Calculations on a shorted capacitor of wurtzite Ga0.67Sc0.33N (0001) between N-ended TiN(111) electrodes (8 cation planes thick, ordered alloy with zigzag chains of the rarer cation, rock-salt TiN strained to fit the film, abrupt single-domain model, at the interface that the polarization points toward) with r2SCAN+rVV10 (remark: not checked against measurements) yield a number of contacts per unit area between film Ga and electrode Ti atoms of 3.5 per nm², a minimum Ga(film)–Ti(electrode) interatomic distance d$_{min}$ of 3.16 angstrom, an interatomic distance averaged over Ga(film)···Ti(electrode) contacts of 3.16 angstrom, a number of contacts per unit area between film Sc and electrode Ti atoms of 10.6 per nm², a minimum Sc(film)–Ti(electrode) interatomic distance d$_{min}$ of 3.17 angstrom and an interatomic distance averaged over Sc(film)···Ti(electrode) contacts of 3.18 angstrom.